Simulation summary

rhombohedral ordered SbIn0.5Ga0.5S3 (R3)
functional: DFT-LDA
remark: doubtful: the cell and its end members may not have kept one structure
alloy formation enthalpy from the R3c parent compounds SbInS3 and SbGaS3: 4.378 meV per atom